Calculations on BaNi2Ge in R-3m, #166 with DFT-r2SCAN yield a states at the Fermi level of 0.71 per eV per atom.

With DFT-r2SCAN, we obtain for IrSi64 in R-3m, #166 a states at the Fermi level of 0.14 per eV per atom.

With DFT-r2SCAN, we obtain for TiFe2Pd8 in C2/m, #12 a states at the Fermi level of 0.54 per eV per atom.

Calculations on Ti5Si3O in P63/mcm with DFT-r2SCAN yield a states at the Fermi level of 0.53 per eV per atom.